DFT results

* Ac1 Al1 Si2 (space group P-3m1, no. 164): r²SCAN D_calc 5.53 g/cm^3, energy relative to the most stable decomposition products -4 meV/atom, cohesive energy (E_coh) 4.60 eV atom⁻¹, electronic density of states at the Fermi level N(E_F) 0.28 per eV per atom